Simulation summary

MS-B86bl run on Pd10SeS (P-1) finished: volume = 14.9 Å³ per atom
r²SCAN+SOC run on Pt2Au2Cu3 (P-1, triclinic) (remark: doubtful: it includes the strain energy of another functional's geometry) finished: formation energy = -0.06 eV per atom
AM05 run on Pd2Ag7 (P-31m), Mg substituting for Ag (next to 10 Ag and 2 Pd), 1 in 21 (remark: doubtful: it includes the strain energy of another functional's geometry) finished: substitution energy = -0.77 eV
r2SCAN run on AgAl5 (P3m1, trigonal), point defect Ge(Al) (site 6 of 10), 1 out of 40 finished: density of states within about 0.4 eV of the Fermi level = 0.349 states/eV per atom
PBEsol run on Zn4STeSe2 (Pm, monoclinic) finished: mean distance from Te to its 4 nearest neighbours = 2.572 Å, mean distance from Se to its 4 nearest neighbours = 2.445 Å
r2SCAN run on Zr6SiSb2 (P-62m, hexagonal) finished: density of states within about 0.2 eV of the Fermi level = 0.372 states/eV per atom
PET-OMat-S (machine-learned potential) run on In2PSb (Cm, monoclinic) finished: formation energy = -0.14 eV per atom
r2SCAN run on NiSi (Pmmn, orthorhombic), point defect Fe(Ni), 1 out of 16 finished: lattice constant a = 2.958 Å, lattice constant b = 3.270 Å, lattice constant c = 4.670 Å, mean distance from the doped site to its 6 nearest neighbours = 2.310 Å, change in volume per atom = -0.132 %
optB88-vdW run on Ir3Zn2 (R-3m, rhombohedral), (10-11) surface, 9.4 Å thick finished: work function = 5.16 eV
HSE06 run on NbFeB4 (P6/mmm, hexagonal), point defect Ni(Fe), 1 out of 4 finished: density of states within about 0.4 eV of the Fermi level = 0.208 states/eV per atom
PBEsol run on Ca2LaTaO6 (C2/m), (010) surface, 5.9 Å film finished: electron affinity = 2.40 eV
HSEsol run on YWN3 (C2/c, monoclinic), (001) surface, 11.6 Å thick finished: electron affinity = 3.71 eV